Calculated properties

We ran DFT (r2SCAN) on IrCr3 (Pm-3n) (-1.6% [110] uniaxial strain) and found that its theoretical band gap is 0.00 eV. In the lab, unstrained IrCr3 (Pm-3n) shows a band gap of 0 eV (a metal, no gap).

We ran HSE06@PBE on TaZnLaSrO6 (F-43m) and found that its theoretical smallest direct gap is 5.556 eV.

We ran LAK on TaVCSi (R3m) (-2% [0001] uniaxial strain) and found that its theoretical band gap is 0.00 eV.

We ran optB86b-vdW on Pt2Zr2SSe7 (P3m1) and found that its density of states within about 0.4 eV of the Fermi level is 0.195 states/eV per atom.